DFT results

PBE run on Ba3SrSn4O12 (space group Im-3m) finished: mixing energy relative to BaSnO₃ and SrSnO₃ in the Pm3̄m structure = 1.821 meV/atom
PBE run on theta-TaN (space group P-6m2), neutral N interstitial, 36-atom cell finished: electronic density of states near the Fermi level (within about 0.4 eV) = 0.106 states/eV per atom
r²SCAN run on ordered Cs₀.₂₅Rb₀.₇₅ (space group Fm3̄m, No. 225), (110) facet, 8.0 Å thick film (remark: doubtful: it includes the strain energy of another functional's geometry) finished: E_surf = 0.1 J/m^2
PBE run on GaAl2PAs2 (space group I-4m2) finished: lattice parameter a = 4.008 Å, cell length c = 16.93 Å
PET-OMat-S (machine-learned potential) run on ordered Hf₀.₅Zr₀.₅N (space group P6̄m2, No. 187), V(Hf)×, pure-element reservoirs, 36-atom supercell finished: formation enthalpy = 3.7 eV
PBE run on S phase (Al₂CuMg), (001) facet, 3.5 Å thick film (remark: doubtful: it includes the strain energy of another functional's geometry) finished: E_surf = 1.4 J/m^2
PBE run on MoFe2B4 (space group Immm), (001) surface, 18.9 Å film finished: electronic density of states near the Fermi level (within about 0.2 eV) = 0.505 states/eV per atom, DOS spin polarization near E_F = -55.18 %, largest single-site spin moment (m_max) = 1.735 μ_B
PBEsol run on Cd₂Rh (space group P4/mmm, No. 123), Rh(Cd)×, (001)-oriented, in-plane biaxial strain of -0.8%, supercell size 24 atoms finished: mean outward displacement of first-shell atoms from the defect site = -0.128 Å, max. displacement of host atoms = 0.329 Å
LDA run on Co2NiSi6 (space group I4/mmm), (100) surface, 5.6 Å film (remark: doubtful: it includes the strain energy of another functional's geometry) finished: E_surf = 2.0 J/m^2
optB88-vdW run on ordered Sr₀.₂₅Ca₀.₇₅O (space group C2/m, No. 12), (010) facet, 8.6 Å thick film finished: E_vac − E_VBM = 3.7 eV
PBEsol run on BaCdAsF (space group P4/nmm), (100) surface, 4.4 Å film finished: calculated band-gap energy = 0.8 eV
SevenNet-l3i5+D3(BJ) (machine-learned potential) run on AlIn₂O₆Sc (space group R3, No. 146), V(Al)×, pure-element reservoirs, 40-atom supercell finished: formation enthalpy = 11.6 eV
WC run on AsBGaSb (space group R3m, No. 160), (112̄0) facet, 5.8 Å thick film finished: work function Φ = 4.9 eV
LDA run on Ni₃Sn₄ (space group C2/m, No. 12), (001) facet, 14.9 Å thick film finished: E_surf = 1.2 J/m^2
PBE run on TaNb (space group Cmme), (010) surface, 4.7 Å film finished: average nearest-neighbor distance = 2.708 Å, vertical distance between the film's topmost and bottommost nuclei = 2.169 Å, shortest nearest-neighbor distance = 2.687 Å
LDA run on Al₂C₂NbTi₃ (space group P3m1, No. 156), Al(C)× (next to 3 Nb and 3 Ti), pure-element reservoirs, 32-atom supercell finished: formation enthalpy = 6.2 eV
SevenNet-l3i5 (machine-learned potential) run on Li₂PtSb (space group F4̄3m, No. 216), (110) facet, 4.5 Å thick film finished: E_surf = 0.5 J/m^2
r2SCAN+SOC run on HfNTi (space group Cmmm, No. 65) finished: electronic density of states near the Fermi level (within about 0.2 eV) = 0.413 states/eV per atom
PBEsol run on CdSnS3 (space group R-3), (11-20) surface, 6.6 Å film finished: calculated band-gap energy = 1.5 eV
PBE run on L10 GaMn, (110) facet, 11.3 Å thick film finished: electronic density of states near the Fermi level (within about 0.2 eV) = 0.597 states/eV per atom, DOS spin polarization near E_F = 3.52 %, largest single-site spin moment (m_max) = 2.670 μ_B
PBE run on MnAs (space group Pnma) finished: magnetic moment per atom = 0.8 μB/atom; vs lab value: MnAs (phase not stated): saturation moment per atom = 1.7 μB (saturation moment at 0 K)
PBEsol+D3(BJ) run on alpha-Ga₄GeO₈ (space group C2/m, No. 12), Oᵢ×, pure-element reservoirs, 26-atom supercell (remark: doubtful: it includes the strain energy of another functional's geometry) finished: formation enthalpy = 1.7 eV
PET-MAD-S 1.6 (machine-learned potential) run on platinum diantimonide (space group P3̄m1, No. 164), (112̄0) facet, 7.9 Å thick film finished: E_surf = 0.9 J/m^2
PBE run on Al₂GaN₃ (space group P3m1, No. 156), biaxial ε_∥ = +2% in (0001) ∥ {111}_cubic finished: lattice parameter a = 3.210 Å, cell length c = 7.654 Å